{"compound": "bixbyite In2O3", "space_group": "Ia-3", "system": "Cr on In's site, on the In site with 6 O neighbours at a mean 2.19 Å, net spin 1 μB at charge +2 and 2 μB at charge +1", "method": "HISS", "remark": "such values missed their lab check", "relaxation energy in charge state +2, from the equilibrium geometry of charge state +1 [eV]": 1.14, "Huang–Rhys factor in charge state +2, starting from the geometry of charge state +1": 30, "effective phonon energy at charge +2, +2/+1 configuration coordinate [meV]": 34, "relaxation energy in charge state +1, from the equilibrium geometry of charge state +2 [eV]": 1.45, "Huang–Rhys factor in charge state +1, starting from the geometry of charge state +2": 43, "effective phonon energy at charge +1, +2/+1 configuration coordinate [meV]": 31}
{"compound": "diamond cubic silicon", "space_group": "No. 227", "system": "nickel–boron complex (Niᵢ–B(Si)), net spin 1 μB at charge 0 and 0 μB at charge -1", "method": "r2SCAN", "remark": "from an extrapolated curve; such values missed their lab check", "relaxation energy in charge state 0, from the equilibrium geometry of charge state -1 [eV]": 0.17}
{"compound": "monoclinic gallium oxide", "system": "oxygen monovacancy (V(O)), on the O site with 4 Ga neighbours at a mean 2.01 Å, net spin 0 μB at charge +2 and 1 μB at charge +1, in a metastable form at charge +1", "method": "r2SCAN", "remark": "one charge is never the lowest (negative U); such values missed their lab check", "relaxation energy in charge state +2, from the equilibrium geometry of charge state +1 [eV]": 0.85, "Huang–Rhys factor in charge state +2, starting from the geometry of charge state +1": 24, "effective phonon energy at charge +2, +2/+1 configuration coordinate [meV]": 27, "effective phonon energy at charge +1, +2/+1 configuration coordinate [meV]": 18}
{"compound": "CuAu-I ordered InGaAs₂", "system": "substitutional platinum impurity at the gallium site (Pt(Ga)), net spin 1 μB at charge 0 and 0 μB at charge -1", "method": "DD-r2SCAN", "remark": "such values missed their lab check", "relaxation energy in charge state 0, from the equilibrium geometry of charge state -1 [eV]": 0.15, "Huang–Rhys factor in charge state 0, starting from the geometry of charge state -1": 16, "effective phonon energy at charge 0, 0/-1 configuration coordinate [meV]": 9, "relaxation energy in charge state -1, from the equilibrium geometry of charge state 0 [eV]": 0.14, "Huang–Rhys factor in charge state -1, starting from the geometry of charge state 0": 15, "effective phonon energy at charge -1, 0/-1 configuration coordinate [meV]": 9}
{"compound": "HZO", "space_group": "No. 7", "system": "substitutional copper impurity at the hafnium site (Cu(Hf)), net spin 1 μB at charge -2 and 0 μB at charge -3", "method": "DD-r2SCAN", "remark": "such values missed their lab check", "relaxation energy in charge state -2, from the equilibrium geometry of charge state -3 [eV]": 1.37, "Huang–Rhys factor in charge state -2, starting from the geometry of charge state -3": 43, "effective phonon energy at charge -2, -2/-3 configuration coordinate [meV]": 27, "relaxation energy in charge state -3, from the equilibrium geometry of charge state -2 [eV]": 1.06, "Huang–Rhys factor in charge state -3, starting from the geometry of charge state -2": 41, "effective phonon energy at charge -3, -2/-3 configuration coordinate [meV]": 21}
{"compound": "IGZO", "space_group": "No. 10", "system": "substitutional osmium impurity at the gallium site (Os(Ga)), with its cations ordered, net spin 1 μB at charge +2 and 0 μB at charge +1", "method": "DD-r2SCAN", "remark": "the spin is unsure; such values missed their lab check", "relaxation energy in charge state +2, from the equilibrium geometry of charge state +1 [eV]": 0.97, "Huang–Rhys factor in charge state +2, starting from the geometry of charge state +1": 22, "effective phonon energy at charge +2, +2/+1 configuration coordinate [meV]": 39, "relaxation energy in charge state +1, from the equilibrium geometry of charge state +2 [eV]": 0.98, "Huang–Rhys factor in charge state +1, starting from the geometry of charge state +2": 23, "effective phonon energy at charge +1, +2/+1 configuration coordinate [meV]": 38}
{"compound": "4H-silicon carbide", "space_group": "No. 186", "system": "silicon self-interstitial (Siᵢ), net spin 1 μB at charge +1 and 0 μB at charge 0", "method": "r2SCAN", "remark": "a lower state was found; one charge is never the lowest (negative U); such values missed their lab check", "relaxation energy in charge state +1, from the equilibrium geometry of charge state 0 [eV]": 0.40, "Huang–Rhys factor in charge state +1, starting from the geometry of charge state 0": 6.1, "effective phonon energy at charge +1, +1/0 configuration coordinate [meV]": 58, "relaxation energy in charge state 0, from the equilibrium geometry of charge state +1 [eV]": 0.39, "Huang–Rhys factor in charge state 0, starting from the geometry of charge state +1": 5.8, "effective phonon energy at charge 0, +1/0 configuration coordinate [meV]": 59}
{"compound": "monoclinic hafnium oxide", "system": "hafnium monovacancy (V(Hf)), net spin 0 μB at charge -2 and 1 μB at charge -3, in a metastable form at charge -2", "method": "HSE06", "remark": "one charge is never the lowest (negative U); from an extrapolated curve; such values missed their lab check", "relaxation energy in charge state -2, from the equilibrium geometry of charge state -3 [eV]": 2.28}
{"compound": "beta-silicon nitride", "system": "hydrogen–phosphorus complex (Hᵢ–P(Si)), net spin 1 μB at charge +1 and 0 μB at charge 0", "method": "DD-r2SCAN", "remark": "it has rearranged away from the named sites; one charge is never the lowest (negative U); such values missed their lab check", "relaxation energy in charge state +1, from the equilibrium geometry of charge state 0 [eV]": 1.20, "Huang–Rhys factor in charge state +1, starting from the geometry of charge state 0": 19, "effective phonon energy at charge +1, +1/0 configuration coordinate [meV]": 58, "relaxation energy in charge state 0, from the equilibrium geometry of charge state +1 [eV]": 1.49, "Huang–Rhys factor in charge state 0, starting from the geometry of charge state +1": 21, "effective phonon energy at charge 0, +1/0 configuration coordinate [meV]": 64}
{"compound": "wurtzite aluminum nitride", "system": "aluminum monovacancy (V(Al)), net spin 2 μB at charge -1 and 1 μB at charge -2", "method": "r2SCAN", "remark": "such values missed their lab check", "relaxation energy in charge state -1, from the equilibrium geometry of charge state -2 [eV]": 0.48, "Huang–Rhys factor in charge state -1, starting from the geometry of charge state -2": 7.2, "effective phonon energy at charge -1, -1/-2 configuration coordinate [meV]": 51, "relaxation energy in charge state -2, from the equilibrium geometry of charge state -1 [eV]": 0.49, "Huang–Rhys factor in charge state -2, starting from the geometry of charge state -1": 7.1, "effective phonon energy at charge -2, -1/-2 configuration coordinate [meV]": 55}
{"compound": "baddeleyite (zirconia)", "system": "substitutional aluminum impurity at the zirconium site (Al(Zr)), net spin 2 μB at charge +1 and 1 μB at charge 0", "method": "r2SCAN", "remark": "the same atoms are lower as another defect; from an extrapolated curve; such values missed their lab check", "relaxation energy in charge state +1, from the equilibrium geometry of charge state 0 [eV]": 0.65, "Huang–Rhys factor in charge state +1, starting from the geometry of charge state 0": 16}
{"compound": "alpha-quartz SiO2", "space_group": "P3221", "system": "Bi on Si's site, net spin 1 μB at charge 0 and 0 μB at charge -1", "method": "DD-r2SCAN", "remark": "such values missed their lab check", "relaxation energy in charge state 0, from the equilibrium geometry of charge state -1 [eV]": 1.48, "relaxation energy in charge state -1, from the equilibrium geometry of charge state 0 [eV]": 1.54}
{"compound": "hexagonal lanthanum oxide", "system": "substitutional zinc impurity at the lanthanum site (Zn(La)), net spin 3 μB at charge +2 and 2 μB at charge +1", "method": "HISS", "remark": "the same atoms are lower as another defect; the spin is unsure; such values missed their lab check", "relaxation energy in charge state +2, from the equilibrium geometry of charge state +1 [eV]": 1.10, "Huang–Rhys factor in charge state +2, starting from the geometry of charge state +1": 40, "effective phonon energy at charge +2, +2/+1 configuration coordinate [meV]": 23, "relaxation energy in charge state +1, from the equilibrium geometry of charge state +2 [eV]": 1.21, "Huang–Rhys factor in charge state +1, starting from the geometry of charge state +2": 41, "effective phonon energy at charge +1, +2/+1 configuration coordinate [meV]": 25}
{"compound": "wurtzite zinc oxide", "space_group": "No. 186", "system": "oxygen divacancy (V(O)–V(O)), net spin 1 μB at charge +3 and 0 μB at charge +2", "method": "DD-r2SCAN", "remark": "one charge is never the lowest (negative U); the pair isn't bound at some charges; such values missed their lab check", "relaxation energy in charge state +3, from the equilibrium geometry of charge state +2 [eV]": 1.12, "Huang–Rhys factor in charge state +3, starting from the geometry of charge state +2": 74, "effective phonon energy at charge +3, +3/+2 configuration coordinate [meV]": 13, "relaxation energy in charge state +2, from the equilibrium geometry of charge state +3 [eV]": 1.12, "Huang–Rhys factor in charge state +2, starting from the geometry of charge state +3": 53, "effective phonon energy at charge +2, +3/+2 configuration coordinate [meV]": 18}
{"compound": "diamond-cubic germanium", "system": "substitutional copper impurity (Cu(Ge)), net spin 1 μB at charge -2 and 0 μB at charge -3", "method": "HSE06", "remark": "such values missed their lab check", "relaxation energy in charge state -2, from the equilibrium geometry of charge state -3 [eV]": 0.08, "Huang–Rhys factor in charge state -2, starting from the geometry of charge state -3": 6.6, "effective phonon energy at charge -2, -2/-3 configuration coordinate [meV]": 11, "relaxation energy in charge state -3, from the equilibrium geometry of charge state -2 [eV]": 0.09, "Huang–Rhys factor in charge state -3, starting from the geometry of charge state -2": 7.7, "effective phonon energy at charge -3, -2/-3 configuration coordinate [meV]": 12}
{"compound": "wurtzite gallium nitride", "space_group": "No. 186", "system": "substitutional platinum impurity at the gallium site (Pt(Ga)), net spin 2 μB at charge +1 and 3 μB at charge 0", "method": "r2SCAN", "remark": "such values missed their lab check", "relaxation energy in charge state +1, from the equilibrium geometry of charge state 0 [eV]": 0.44, "Huang–Rhys factor in charge state +1, starting from the geometry of charge state 0": 13, "effective phonon energy at charge +1, +1/0 configuration coordinate [meV]": 27, "relaxation energy in charge state 0, from the equilibrium geometry of charge state +1 [eV]": 0.53, "Huang–Rhys factor in charge state 0, starting from the geometry of charge state +1": 15, "effective phonon energy at charge 0, +1/0 configuration coordinate [meV]": 29}
{"compound": "sapphire (alumina)", "system": "substitutional phosphorus impurity at the aluminum site (P(Al)), net spin 1 μB at charge -3 and 0 μB at charge -4", "method": "DD-r2SCAN", "remark": "one charge is never the lowest (negative U); an unsure charge correction; such values missed their lab check", "relaxation energy in charge state -3, from the equilibrium geometry of charge state -4 [eV]": 1.89, "Huang–Rhys factor in charge state -3, starting from the geometry of charge state -4": 45, "effective phonon energy at charge -3, -3/-4 configuration coordinate [meV]": 36, "relaxation energy in charge state -4, from the equilibrium geometry of charge state -3 [eV]": 2.13, "Huang–Rhys factor in charge state -4, starting from the geometry of charge state -3": 46, "effective phonon energy at charge -4, -3/-4 configuration coordinate [meV]": 41}